First-principles data

harmonic transition-state theory on optB88-vdW//rev-vdW-DF2 run on reaction (Cp)* → cyclo[CCHCHCHCH]* + H* on Si-terminated C54-TiSi2(111) (remark: the same calculation in rev-vdW-DF2 missed its lab check on barriers; the surface itself rearranges) finished: log10 of the rate constant of the forward reaction in s⁻¹ at 200 °C = 2.5, log10 of the rate constant of the forward reaction in s⁻¹ at 300 °C = 4.5, log10 of the rate constant of the forward reaction in s⁻¹ at 400 °C = 5.9, log10 of the reverse rate coefficient in s⁻¹ per surface site at 300 °C, for unit coverages of the reacting species = 5.9
HSE06 on r²SCAN geometries run on amorphous Ga-Zn-O with Ga:Zn = 1:2, O atom (bonded to 4 Zn; 3.80 Å from the defect) at interstitial H (charge -1; as a hydroxyl; nearest metals Zn at 2.4 Å, Ga at 2.5 Å, Zn at 2.5 Å, Zn at 2.5 Å and Ga at 3.0 Å) (remark: such values missed their lab check; a learned potential made the glass; metals trap two of the electrons, and in HSE06 such forms are almost never as stable as charge +1) finished: nuclear quadrupole coupling constant C_Q of ¹⁷O = 1.92 MHz
r²SCAN on r²SCAN+rVV10 geometries run on Mo(110)-(2×1)-O (θ = 1/2, 3-fold hollow sites), C atom (bonded to 3 H and Si; one of 2 alike) of intact adsorbed SiMe2(NMe2)2, surface coverage 0.89 nm⁻² finished: Bader atomic charge q(C) in the electronic ground state = -0.73 e, difference between the highest and lowest initial-state C 1s shifts of like atoms = 0.08 eV
r²SCAN+SOC run on CsCl-type ScCu (remark: not checked against measurements) finished: ballistic-limit conductance per cross-sectional area, current crossing the (001) plane = 0.727 ×10¹⁵ S/m², ballistic-limit conductance per cross-sectional area, current crossing the (110) plane = 0.807 ×10¹⁵ S/m², ballistic-limit conductance per cross-sectional area, current crossing the (111) plane = 0.834 ×10¹⁵ S/m², ⟨G/A⟩ in the ballistic limit, averaged over all plane normals = 0.803 ×10¹⁵ S/m²